Calculated properties

* aluminum nitride (AlN), Mg(Al)-O(N) pair, in its lowest form at each charge: HSEsol (remark: not checked against measurements) min eig(P_ij), elastic dipole tensor, q = +1, E_F − E_VBM = 0 (positive for expansion) 3.5 eV, middle of the three eigenvalues of the elastic dipole P, charge state q = +1, Fermi level pinned at the VBM, P > 0 for expansion 3.8 eV, P_1 in the +1 charge state for E_F = E_v (elastic dipole principal values ordered P_1 ≥ P_2 ≥ P_3, positive for dilatation of the crystal) 7.1 eV
* monoclinic Ga2O3, Mg(Ga), in its lowest form at each charge: HSE (remark: the supercell may bias an open shell's anisotropy; not checked against measurements) lowest eigenvalue of the elastic dipole tensor in charge state 0 (positive for lattice expansion) 3.1 eV, middle principal value of the elastic dipole tensor P_ij at q = 0 (positive = expands the crystal) 5.0 eV, largest principal value of the elastic dipole tensor in charge state 0 (positive for lattice expansion) 6.0 eV
* indium gallium zinc oxide (InGaZnO4) [#10], v(In), with its cations ordered, in its lowest form at each charge: HSE (remark: the supercell may bias an open shell's anisotropy; not checked against measurements) min eig(P_ij), elastic dipole tensor, q = -2, E_F − E_VBM = 0 (positive for expansion) -0.4 eV, middle of the three eigenvalues of the elastic dipole P, charge state q = -2, Fermi level pinned at the VBM, P > 0 for expansion 3.1 eV, P_1 in the -2 charge state for E_F = E_v (elastic dipole principal values ordered P_1 ≥ P_2 ≥ P_3, positive for dilatation of the crystal) 4.5 eV
* 4H-SiC [#186], As(Si)-F(C) pair, in its lowest form at each charge: DD-r²SCAN (remark: not checked against measurements) min eig(P_ij), elastic dipole tensor, q = +1, E_F − E_VBM = 0 (positive for expansion) 5.3 eV, middle of the three eigenvalues of the elastic dipole P, charge state q = +1, Fermi level pinned at the VBM, P > 0 for expansion 13.3 eV, P_1 in the +1 charge state for E_F = E_v (elastic dipole principal values ordered P_1 ≥ P_2 ≥ P_3, positive for dilatation of the crystal) 20.1 eV
* ordered Hf0.5Zr0.5O2 [#7], H(i), an ordered alloy, in its lowest form at each charge: HSE (remark: not checked against measurements) min eig(P_ij), elastic dipole tensor, q = -1, E_F − E_VBM = 0 (positive for expansion) -2.1 eV, middle of the three eigenvalues of the elastic dipole P, charge state q = -1, Fermi level pinned at the VBM, P > 0 for expansion 5.8 eV, P_1 in the -1 charge state for E_F = E_v (elastic dipole principal values ordered P_1 ≥ P_2 ≥ P_3, positive for dilatation of the crystal) 8.6 eV
* Si, Ga(Si)-Mn(i) pair, in its lowest form at each charge: DD-r²SCAN min eig(P_ij), elastic dipole tensor, q = +1, E_F − E_VBM = 0 (positive for expansion) 6.7 eV, middle of the three eigenvalues of the elastic dipole P, charge state q = +1, Fermi level pinned at the VBM, P > 0 for expansion 6.7 eV, P_1 in the +1 charge state for E_F = E_v (elastic dipole principal values ordered P_1 ≥ P_2 ≥ P_3, positive for dilatation of the crystal) 8.2 eV
* baddeleyite-type HfO2, Mg(Hf)-N(O) pair, in its lowest form at each charge: r²SCAN (remark: the supercell may bias an open shell's anisotropy; not checked against measurements) lowest eigenvalue of the elastic dipole tensor in charge state 0 (positive for lattice expansion) -3.6 eV, middle principal value of the elastic dipole tensor P_ij at q = 0 (positive = expands the crystal) 0.8 eV, largest principal value of the elastic dipole tensor in charge state 0 (positive for lattice expansion) 6.3 eV
* bixbyite In2O3 [#206], Os(In), in its lowest form at each charge: r²SCAN (remark: the supercell may bias an open shell's anisotropy; not checked against measurements) min eig(P_ij), elastic dipole tensor, q = +2, E_F − E_VBM = 0 (positive for expansion) -4.0 eV, middle of the three eigenvalues of the elastic dipole P, charge state q = +2, Fermi level pinned at the VBM, P > 0 for expansion -4.0 eV, P_1 in the +2 charge state for E_F = E_v (elastic dipole principal values ordered P_1 ≥ P_2 ≥ P_3, positive for dilatation of the crystal) -1.0 eV
* Ge, Co(Ge), in its lowest form at each charge: DD-r²SCAN min eig(P_ij), elastic dipole tensor, q = -1, E_F − E_VBM = 0 (positive for expansion) -6.0 eV, middle of the three eigenvalues of the elastic dipole P, charge state q = -1, Fermi level pinned at the VBM, P > 0 for expansion 0.0 eV, P_1 in the -1 charge state for E_F = E_v (elastic dipole principal values ordered P_1 ≥ P_2 ≥ P_3, positive for dilatation of the crystal) 0.0 eV
* wurtzite GaN [P63mc], interstitial Be, in its lowest form at each charge: HSE (remark: not checked against measurements) min eig(P_ij), elastic dipole tensor, q = +2, E_F − E_VBM = 0 (positive for expansion) 8.4 eV, middle of the three eigenvalues of the elastic dipole P, charge state q = +2, Fermi level pinned at the VBM, P > 0 for expansion 8.4 eV, P_1 in the +2 charge state for E_F = E_v (elastic dipole principal values ordered P_1 ≥ P_2 ≥ P_3, positive for dilatation of the crystal) 9.6 eV
* corundum (Al2O3), Ni(i), in the lowest form on its migration path: HSE (remark: not checked against measurements) lowest eigenvalue of the elastic dipole tensor in charge state 0 (positive for lattice expansion) 15.8 eV, middle principal value of the elastic dipole tensor P_ij at q = 0 (positive = expands the crystal) 17.8 eV, largest principal value of the elastic dipole tensor in charge state 0 (positive for lattice expansion) 23.7 eV
* B20 CoSi, Sc(Co): RPBE (remark: not checked against measurements) lowest principal elastic dipole moment (positive sign: defect expands the lattice) 16.8 eV, second-largest principal component of the elastic dipole tensor (positive if the defect expands the lattice) 16.8 eV, largest principal value of the elastic dipole tensor (positive for lattice expansion) 21.6 eV
* beta-Si3N4, Al(Si)-O(i) pair, in its lowest form at each charge: DD-r²SCAN (remark: the supercell may bias an open shell's anisotropy; not checked against measurements) lowest eigenvalue of the elastic dipole tensor in charge state 0 (positive for lattice expansion) 9.2 eV, middle principal value of the elastic dipole tensor P_ij at q = 0 (positive = expands the crystal) 10.7 eV, largest principal value of the elastic dipole tensor in charge state 0 (positive for lattice expansion) 14.2 eV
* hexagonal La2O3 [P-3m1], Sb on La's site, in its lowest form at each charge: r²SCAN (remark: not checked against measurements) min eig(P_ij), elastic dipole tensor, q = -2, E_F − E_VBM = 0 (positive for expansion) 8.0 eV, middle of the three eigenvalues of the elastic dipole P, charge state q = -2, Fermi level pinned at the VBM, P > 0 for expansion 17.5 eV, P_1 in the -2 charge state for E_F = E_v (elastic dipole principal values ordered P_1 ≥ P_2 ≥ P_3, positive for dilatation of the crystal) 22.8 eV
* gallium arsenide (GaAs), As(Ga)-O(As) pair, in its lowest form at each charge: HSE min eig(P_ij), elastic dipole tensor, q = -1, E_F − E_VBM = 0 (positive for expansion) -14.5 eV, middle of the three eigenvalues of the elastic dipole P, charge state q = -1, Fermi level pinned at the VBM, P > 0 for expansion -6.6 eV, P_1 in the -1 charge state for E_F = E_v (elastic dipole principal values ordered P_1 ≥ P_2 ≥ P_3, positive for dilatation of the crystal) 2.3 eV
* rhombohedral AlLaO3 [#167], Na(i), in the lowest form on its migration path: HSE (remark: rough, as the host's stress is far from linear; not checked against measurements) min eig(P_ij), elastic dipole tensor, q = +1, E_F − E_VBM = 0 (positive for expansion) 12.6 eV, middle of the three eigenvalues of the elastic dipole P, charge state q = +1, Fermi level pinned at the VBM, P > 0 for expansion 17.5 eV, P_1 in the +1 charge state for E_F = E_v (elastic dipole principal values ordered P_1 ≥ P_2 ≥ P_3, positive for dilatation of the crystal) 29.7 eV